Calculated properties

crystal, symmetry, method, share of polar phonons in the pure crystal's scattering of electrons at 300 K [%], ratio of the best axis's peak power factor with electrons at 300 K by AMSET to the worst axis's at that doping, peak power factor with electrons at 300 K by AMSET along the best axis [μW/(cm K²)], conductivity with 10¹⁹ electrons per cm³ at 300 K by AMSET [S/cm], mobility with 10¹⁹ electrons per cm³ at 300 K by AMSET [cm²/(V s)]
tetragonal SnBeK₂Te₄, "I-42m, No. 121", "AMSET without the carriers' screening of phonons (r2SCAN's bands fitted to HSE06's, with spin-orbit coupling)", 99, 6.6, 3.3, 38, 23
orthorhombic magnesium tin nitride (MgSnN₂), "Pna2₁, No. 33", "AMSET without the carriers' screening of phonons (r2SCAN's bands fitted to HSE06's, with spin-orbit coupling)", 63, 1.0, 4.1, 320, 200
hawleyite (cadmium(II) sulfide), -, "AMSET without the carriers' screening of phonons (r2SCAN's bands fitted to HSE06's, with spin-orbit coupling)", 92, 1.0, 2.1, 201, 126